Simulation summary

Within r2SCAN, an Al substitutional on Ge (site 3 of 3) in γ-lead tetragermanate (1 out of 8) is found to have a unit-cell parameter a of 7.331 angstrom, a b-axis length of 11.24 angstrom, a length of lattice vector c of 4.706 angstrom, an average distance from the dopant site to its 4 nearest neighbors of 1.760 angstrom and a relative change in volume per atom of -1.806 %.

Zr7HfS4 [Cmc2_1] (pair in the far arrangement) was studied in LDA (remark: doubtful: it includes the strain energy of another functional's geometry), where its pairwise interaction energy ΔE_int (positive = repulsive) equals -0.005 eV.

Within BLYP, the (11-20) surface of V2CoNi2Si4 [P3m1] (3.8 Å film) is found to have a net magnetization of 0.55 μ_B/atom.

NbLaPO(100) surface [P4/nmm] (d_slab = 12.0 Å) was studied in r2SCAN, where its theoretical band gap equals 0.00 eV.

Within PBEsol, ZrKSe2F [P2_1/m] is found to have a formation energy from the elements of -1.99 eV/atom.

Cu8Ag(10-11) surface [R-3] (d_slab = 11.3 Å) was studied in SG4, where its E_vac − EF equals 4.23 eV.

Within PET-MAD-S 1.6 (machine-learned potential), the (100) surface of CsBr2 [I4/mmm] (12.2 Å film) is found to have a γ_surf of 0.26 J m⁻².

Cu3AsTe4 [I-42m] was studied in r2SCAN+SOC, where its density of states N(E) averaged over approximately EF ± 0.4 eV equals 0.369 states/eV per atom.

Within r2SCAN, a neutral Zr vacancy in ScHf2ZrN4 [P2/m] (32-atom cell, from the pure elements) is found to have a formation energy of 2.53 eV.

A P substitutional on Ge in orthorhombic copper metagermanate (1 out of 6) was studied in r2SCAN+rVV10 (remark: not the ground state), where its net μ_spin per cell equals 5 μB and its largest local magnetic moment (spin contribution) equals 0.668 μB.

GaAu2LaSi(100) surface [P4/nmm] (d_slab = 8.7 Å) was studied in r2SCAN+D3(BJ), where its density of states N(E) averaged over approximately EF ± 0.2 eV equals 0.547 states/eV per atom.

The (110) surface of Pt3Ni2Au [P4/mmm] (5.8 Å film) was studied in v2-sregTM, where its net magnetization equals 0.49 μ_B/atom.

A neutral vacancy on the Zn sublattice (5-fold site) in Zn2Cu2Ca [I4/mmm] (30-atom supercell) was studied in vdW-DF2, where its density of states N(E) averaged over approximately EF ± 0.4 eV equals 0.443 states/eV per atom.

Cd8Se5Te3 [Pm] was studied in r2SCAN, where its unit-cell parameter a equals 7.266 angstrom, its b-axis length equals 4.453 angstrom and its length of lattice vector c equals 15.40 angstrom.

A C substitutional on Ni in nickel(II) aluminate [I4_1/amd] (1 out of 4) was studied in PBEsol+DMFT, where its maximum long-time d-shell magnetic moment in the paramagnetic phase equals 1.920 μB and its max. d-shell μ_inst equals 1.944 μB.

Within HSE06, a Ge substitutional on Ga in AlGaMgO4 [C2/m] (1 out of 6) is found to have a theoretical largest energy gap near the Fermi level of 3.360 eV, a theoretical HOMO-LUMO energy gap ΔEHL of 1.008 eV, a net μ_spin per cell of 1 μB and a largest local magnetic moment (spin contribution) of 0.242 μB.

In2PSb(010) surface [P2_1/m] (d_slab = 5.5 Å) was studied in PET-OMAD-S (machine-learned potential), where its γ_surf equals 0.42 J m⁻².

Within r2SCAN, NiCuSrF6(100) surface [C2] (d_slab = 10.8 Å) is found to have a γ_surf of 0.56 J m⁻².

Within r2SCAN, Pb6YSr [Fm-3m] (remark: doubtful) is found to have a density of states N(E) averaged over approximately EF ± 0.4 eV of 0.425 states/eV per atom.

Ca6Mg2O [Fm-3m] was studied in MS0, where its density of states N(E) averaged over approximately EF ± 0.4 eV equals 0.635 states/eV per atom.

Within rMS-RPBEl, In2AgSc3(110) surface [P4/mmm] (d_slab = 4.7 Å) (remark: doubtful: it includes the strain energy of another functional's geometry) is found to have a γ_surf of 1.06 J m⁻².

MgNiSi [Pnma] was studied in r2SCAN+rVV10, where its volume per atom equals 14.0 Å³/atom.

Bi2InY(110) surface [P4/mmm] (d_slab = 5.9 Å) was studied in LDA, where its E_vac − EF equals 4.21 eV.

A neutral H interstitial in CsSnGaF6 [P1] (27-atom cell) was studied in LDA, where its net μ_spin per cell equals 1 μB and its largest local magnetic moment (spin contribution) equals 0.405 μB.